Calculated properties

compound  case  method  remark  shortest Ti(adsorbate)-Si(surface) bond length [Å]
TiI4 adsorbed on a bare TiSi2 (C54) (001) slab  undissociated, 0.64 molecules/nm²  optB88-vdW  partly dissociated, with a bond stretched by over 18%; the thin slab distorts; the surface is metastable, as it has a lower form  2.50